Simulation summary

| Compound | Symmetry | Functional | Magnetic moment [μB per atom] |
|---|---|---|---|
| TiGeRuO6 | No. 102 | DFT (r2SCAN) | 0.00 |